Calculated properties

| formula | space group | theory | result |
|---|---|---|---|
| VSn2CsBr8 | No. 2 | r²SCAN+U+rVV10 | mean Cs Bader volume 38.1 Å3; mean Sn Bader volume 24.9 Å3; mean V Bader volume 10.3 Å3; mean Br Bader volume 37.3 Å3 |
| Pd3Sc2Si2 | No. 55 | DFT (r2SCAN) | mean Sc Bader volume 10.9 Å3; mean Pd Bader volume 20.4 Å3; mean Si Bader volume 14.8 Å3 |
| HfY5N6 | No. 12 | DFT (r2SCAN) | mean Y Bader volume 12.9 Å3; mean Hf Bader volume 11.5 Å3; mean N Bader volume 15.3 Å3 |
| CsCl-type OsHf | - | DFT (r2SCAN) | mean Hf Bader volume 12.0 Å3; mean Os Bader volume 22.1 Å3 |
| Na4HgTl3 | P-4m2 | DFT (r2SCAN) | mean Na Bader volume 10.8 Å3; mean Hg Bader volume 39.2 Å3; mean Tl Bader volume 40.5 Å3 |
| AlPdY | No. 11 | DFT (r2SCAN) | mean Y Bader volume 15.9 Å3; mean Pd Bader volume 30.5 Å3; mean Al Bader volume 13.3 Å3 |
| Tl3AgMn2Cl9 | P-3m1 | r²SCAN+U+rVV10 | mean Tl Bader volume 31.1 Å3; mean Ag Bader volume 16.1 Å3; mean Mn Bader volume 10.2 Å3; mean Cl Bader volume 27.1 Å3 |
| Ti3Hf2MgN6 | No. 12 | DFT (r2SCAN) | mean Mg Bader volume 4.5 Å3; mean Hf Bader volume 10.4 Å3; mean Ti Bader volume 8.0 Å3; mean N Bader volume 12.4 Å3 |
| Ti3Pd4P4 | Pm | DFT (r2SCAN) | mean Ti Bader volume 9.9 Å3; mean Pd Bader volume 16.8 Å3; mean P Bader volume 17.9 Å3 |
| In2Hf | No. 62 | DFT (r2SCAN) | mean Hf Bader volume 18.3 Å3; mean In Bader volume 23.7 Å3 |
| Ga2ZnNb | No. 119 | DFT (r2SCAN) | mean Nb Bader volume 15.8 Å3; mean Zn Bader volume 14.4 Å3; mean Ga Bader volume 16.1 Å3 |
| Rh2ZrLa | No. 123 | DFT (r2SCAN) | mean La Bader volume 21.2 Å3; mean Zr Bader volume 13.2 Å3; mean Rh Bader volume 23.1 Å3 |
| C6H6Cl2KNO3S | No. 14 | r²SCAN+rVV10 | mean Cl Bader volume 28.5 Å3 |
| IrFe4Mo | No. 216 | DFT (r2SCAN) | mean Mo Bader volume 14.2 Å3; mean Fe Bader volume 10.6 Å3; mean Ir Bader volume 18.9 Å3 |
| Zn2Tl3KF8 | No. 164 | DFT (r2SCAN) | mean K Bader volume 17.8 Å3; mean Tl Bader volume 30.9 Å3; mean Zn Bader volume 11.1 Å3; mean F Bader volume 16.3 Å3 |
| ordered PuBr1.5Cl0.5 | No. 12 | r²SCAN+U | mean Pu Bader volume 24.9 Å3; mean Br Bader volume 39.9 Å3; mean Cl Bader volume 28.8 Å3 |
| Zn3Cu3Mg | No. 176 | DFT (r2SCAN) | mean Mg Bader volume 5.4 Å3; mean Cu Bader volume 15.4 Å3; mean Zn Bader volume 13.9 Å3 |
| AlNi6Sc12 | No. 204 | DFT (r2SCAN) | mean Sc Bader volume 14.1 Å3; mean Ni Bader volume 24.1 Å3; mean Al Bader volume 39.7 Å3 |
| Y6C2I7 | C2/m | r²SCAN+rVV10 | mean Y Bader volume 16.3 Å3; mean C Bader volume 22.6 Å3; mean I Bader volume 42.3 Å3 |
| FrFeF6 | R-3m | r²SCAN+U | mean Fr Bader volume 39.7 Å3; mean Fe Bader volume 5.6 Å3; mean F Bader volume 16.5 Å3 |
| In4Rh4Y3 | No. 71 | DFT (r2SCAN) | mean Y Bader volume 16.1 Å3; mean Rh Bader volume 24.8 Å3; mean In Bader volume 21.0 Å3 |
| BaSrCuGa | R3m | r²SCAN+rVV10 | mean Ba Bader volume 43.7 Å3; mean Sr Bader volume 37.5 Å3; mean Cu Bader volume 24.9 Å3; mean Ga Bader volume 33.0 Å3 |
| CaLaPt5Ge2 | P4/mmm | DFT (r2SCAN) | mean Ca Bader volume 13.3 Å3; mean La Bader volume 17.3 Å3; mean Pt Bader volume 21.2 Å3; mean Ge Bader volume 16.1 Å3 |
| PtRh2Ti3 | No. 123 | DFT (r2SCAN) | mean Ti Bader volume 9.7 Å3; mean Rh Bader volume 19.5 Å3; mean Pt Bader volume 21.7 Å3 |